* Cu3S2Tl (#164), temperature: 900, bands: hse06, carriers: holes, doping: 19: derived from AMSET without the carriers' screening of phonons (r2SCAN's bands fitted to HSE06's, with spin-orbit coupling), and from the phonons' Boltzmann equation (r2SCAN) peak p-type ZT at 900 K with the lattice thermal conductivity scaled from 300 K 1.63
* BiNd2O2 (#164): r2SCAN+rVV10 formation enthalpy -2.75 eV/atom
* AuCs7ORb2 (#63), compare: mixture: BEEF-vdW against the same mixture relaxed again BEEF-vdW decomposition energy ΔEd (compound minus competing-phase mixture) 41 meV atom⁻¹
* SZr2 (#194): DFT (r2SCAN) hyperbolic window width ΔE 0.00 eV, metric chroma (C*) 10, CIE 1976 lightness (L*) 76, red–green coordinate a* -4, yellowness (b*) 9, minimum plasma energy over polarizations 2.55 eV
* S6ScTa3 (#193), temperature: 300: DFT (r2SCAN) (remark: without scattering by electrons) maximum directional lattice thermal conductivity at 300 K from the Boltzmann transport equation with r2SCAN 29.75 W m⁻¹ K⁻¹, direction-averaged phonon thermal conductivity of the isotopically pure crystal at 300 K from the Boltzmann transport equation with r2SCAN 22.65 W m⁻¹ K⁻¹, r2SCAN phonon thermal conductivity in the a direction at 300 K from Boltzmann transport theory 29.75 W m⁻¹ K⁻¹, κL along b at 300 K (r2SCAN, phonon BTE) 29.75 W m⁻¹ K⁻¹, phonon thermal conductivity along the c axis at 300 K from r2SCAN Boltzmann transport calculations 8.10 W m⁻¹ K⁻¹
* O6ScY3 (#148): r2SCAN0 ε∞ 3.49, lowest Γ-point optical vibrational wavenumber 112 1/cm, highest zone-centre phonon wavenumber with the longitudinal-optical (LO) correction 675 1/cm
* Bi3O11Rh3 (#2): DFT (r2SCAN) average volume per atom 12.6 Å3/atom
* CdGe2O6Zn (#146), temperature: 300, bands: hse06, carriers: electrons, doping: 19: strained cells' stresses (r2SCAN) longitudinal elastic constant supplied to AMSET 350 GPa